{"compound": "alpha-alumina", "space_group": "R-3c", "system": "magnesium replacing aluminum, spin magnetic moments of 1 and 0 μB in charge states 0 and -1, respectively", "method": "r2SCAN", "remark": "depends on the cell's size; this method missed its lab check", "transition level above valence band (0/-1) [eV]": 0.20, "transition level below conduction band (0/-1) [eV]": 6.95, "observed": "Al2O3 (sapphire, R-3c): defect level above the valence band = 0.7 eV (single crystal, for Mg, 220 to 300 K, acceptor, thermal energy to free trapped hole, compensated crystals after UV excitation, thermal recombination kinetics)"}
{"compound": "zirconium silicate", "space_group": "I4_1/amd", "system": "nitrogen replacing oxygen, N↑ − N↓ equivalent to 2 μB at q = +3 and 1 μB at q = +2, higher-lying local minimum at q = +2", "method": "HISS", "remark": "one charge is never the lowest (negative U); the same atoms are lower as another defect; this method missed its lab check", "transition level above valence band (+3/+2) [eV]": 2.30, "transition level below conduction band (+3/+2) [eV]": 5.11}
{"compound": "Ni substituting for Mo in free-standing monolayer 2H-MoSe2", "method": "rev-vdW-DF2", "remark": "such values missed their lab check", "transition level above valence band (+1/0) [eV]": 0.08}
{"compound": "4H-silicon carbide", "system": "complex formed by magnesium replacing silicon and phosphorus replacing carbon, on the quasi-cubic site of C and the quasi-cubic site of Si, net spin 2 μB at charge +1 and 1 μB at charge 0", "method": "HISS", "remark": "the spin is unsure; this method missed its lab check", "transition level above valence band (+1/0) [eV]": 0.70, "transition level below conduction band (+1/0) [eV]": 2.98}
{"compound": "zinc-blende boron phosphide", "system": "interstitial manganese", "method": "HSE06", "remark": "a lower state may be missing; less sure for a partly filled d or f shell; this method missed its lab check", "transition level above valence band (+1/0) [eV]": 1.00, "transition level below conduction band (+1/0) [eV]": 0.96, "transition level above valence band (0/-1) [eV]": 1.72, "transition level below conduction band (0/-1) [eV]": 0.24}
{"compound": "diamond cubic silicon", "space_group": "Fd-3m", "system": "complex formed by nitrogen at a substitutional site and selenium at a substitutional site, energetically preferred configuration in each charge state", "method": "DD-r2SCAN", "transition level above valence band (+1/0) [eV]": 0.98, "pressure coefficient of the transition level's height above the valence band (+1/0) [meV/GPa]": -9, "pressure coefficient of the transition level's depth below the conduction band (+1/0) [meV/GPa]": -8}
{"compound": "bixbyite In2O3", "space_group": "Ia-3", "system": "F on O's site next to a vacancy of In, on the In site with 6 O neighbours at a mean 2.19 Å, net spin 1 μB at charge +1 and 0 μB at charge 0", "method": "r2SCAN", "remark": "one charge is never the lowest (negative U); this method missed its lab check", "transition level above valence band (+1/0) [eV]": 1.06, "transition level below conduction band (+1/0) [eV]": 0.61}
{"compound": "V_Se–Te_Se vacancy–substitution complex, coplanar, in isolated monolayer 2H-WSe2", "method": "dielectric-dependent range-separated hybrid r2SCAN", "remark": "such values missed their lab check", "transition level above valence band (0/-1) [eV]": 1.93, "transition level below conduction band (0/-1) [eV]": 0.64, "transition level relative to the vacuum level (0/-1) [eV]": -3.83}
{"compound": "zinc-blende SiGe", "space_group": "F-43m", "system": "vacancy of Si next to interstitial H, an ordered alloy, net spin 2 μB at charge -1 and 1 μB at charge -2", "method": "r2SCAN", "remark": "the spin is unsure; this method missed its lab check", "transition level above valence band (-1/-2) [eV]": 0.66, "transition level below conduction band (-1/-2) [eV]": 0.12}
{"compound": "zinc-blende gallium arsenide", "space_group": "F-43m", "system": "complex formed by oxygen replacing arsenic and interstitial hydrogen, spin magnetic moments of 0 and 1 μB in charge states +2 and +1, respectively", "method": "DD-r2SCAN", "remark": "one charge is never the lowest (negative U)", "transition level above valence band (+2/+1) [eV]": 0.49, "transition level below conduction band (+2/+1) [eV]": 0.86}
{"compound": "Janus 2H MoSSe monolayer (no substrate) with substitutional Re_Mo", "method": "dielectric-dependent range-separated hybrid r2SCAN", "remark": "a charge is only barely stable; such values missed their lab check", "transition level above valence band (0/-1) [eV]": 2.48, "transition level below conduction band (0/-1) [eV]": 0.11, "transition level relative to the vacuum level (0/-1) [eV]": -3.85}
{"compound": "monoclinic gallium oxide", "system": "calcium replacing gallium, Ga site, CN = 6 (O), d_avg = 2.00 Å, M = 1 μB (q = 0), 0 μB (q = -1)", "method": "HSE06", "transition level above valence band (0/-1) [eV]": 0.77, "transition level below conduction band (0/-1) [eV]": 3.44}
{"compound": "wurtzite aluminum nitride", "system": "complex formed by sulfur replacing nitrogen and zirconium replacing aluminum, energetically preferred configuration in each charge state", "method": "r2SCAN", "remark": "not checked against measurements", "transition level above valence band (+1/0) [eV]": 3.80, "pressure coefficient of the transition level's height above the valence band (+1/0) [meV/GPa]": 4, "pressure coefficient of the transition level's depth below the conduction band (+1/0) [meV/GPa]": 38}
{"compound": "monoclinic zirconia", "system": "complex formed by gallium replacing zirconium and tantalum replacing zirconium, energetically preferred configuration in each charge state", "method": "HSE06", "remark": "its two charges lie on unlike sites or axes; not checked against measurements", "transition level above valence band (0/-1) [eV]": 4.85, "pressure coefficient of the transition level's height above the valence band (0/-1) [meV/GPa]": 11, "pressure coefficient of the transition level's depth below the conduction band (0/-1) [meV/GPa]": -14}
{"compound": "Mn_i in amorphous InGaZnO4", "system": "mean of per-cell minimum-energy sites", "method": "DD-PBE0 on r2SCAN geometries", "remark": "not checked against measurements; a learned potential made the glass", "transition level above valence band (+4/+3) [eV]": 1.02}
{"compound": "IGZO", "space_group": "P2/m", "system": "complex formed by lithium replacing zinc and tin replacing indium, cation-ordered structure, In site coordinated by 6 O, average distance 2.19 Å, total magnetic moment 2 μB for q = +2 and 1 μB for q = +1", "method": "HISS", "remark": "the pair isn't bound at some charges; this method missed its lab check", "transition level above valence band (+2/+1) [eV]": 0.46, "transition level below conduction band (+2/+1) [eV]": 3.58}